Calculated properties

Q: What does DD-PBE0 on HSE06 geometries give for the Ca_Hf–Cuᵢ complex in baddeleyite-type hafnium dioxide (charge +2, spin 1/2, about C1 symmetry, nucleus: Hf with 7 O at 2.05 to 2.21 Å, 3.54 Å from the atom with the most spin, mean of 2 alike) (remark: the isotropic part lacks core polarization)?
A: The isotropic ¹⁷⁷Hf hyperfine coupling a is -9.56 MHz and the axial ¹⁷⁷Hf hyperfine coupling b (A∥ = a + 2b) is 0.47 MHz.